DFT results

h-BN (P6_3/mmc), nitrogen monovacancy complexed with a carbon-for-boron substitution (V_N–C_B), at the measured lattice, charge 0, Cs symmetry, atom: the defect's C, with 2 N as neighbours | r²SCAN | N–C–N valence angle: 115 degrees